Computed values

Q: What does HSE06 give for V₂NaRb₃Cl₉ (C2/m)?
A: The computed direct band gap is 0.54 eV.

Task: estimate the r2SCAN with HSE06's shift result for amorphous Sb20Ge6Te63Se11 (remark: a learned potential made the glass).
Answer: index of refraction at 1550 nm 4.669

Task: estimate the r2SCAN + spin-orbit coupling result for Al₃CoZr₃Ge₂ (P6̄2m).
Answer: m_orb(Zr) for M ∥ c -0.012 Bohr magnetons and orbital moment per Zr atom (M ∥ a) -0.005 Bohr magnetons

Task: estimate the r2SCAN + spin-orbit coupling result for V₂TiScO₆ (R3).
Answer: MAE per unit volume -0.20 MJ/m³ and magnetocrystalline anisotropy (MCA) -0.066 meV per magnetic atom

Task: estimate the r2SCAN result for Au₂Pd₂Sr₅ (Cmce).
Answer: principal component of the electric field gradient at the gold site -1.60 ×10²¹ V/m² and asymmetry parameter of the electric field gradient at Au 0.21

Q: What does r2SCAN+U+rVV10 give for V₃OF₁₁ (P2₁)?
A: The energy above the hull (EAH) is 13 meV/atom.

Q: What does HSE06 + spin-orbit coupling give for holes in ordered SnSe₀.₂S₀.₈ (C2/m)?
A: The highest power factor normalised by the relaxation time at 900 K with a Seebeck coefficient of magnitude no less than 100 microvolts per K is 60 ×10¹⁰ W/(m K² s).

Task: estimate the r2SCAN result for AuNiAs₄ (P2₁/c).
Answer: principal component of the electric field gradient at the gold site 2.94 ×10²¹ V/m² and asymmetry parameter of the electric field gradient at Au 0.30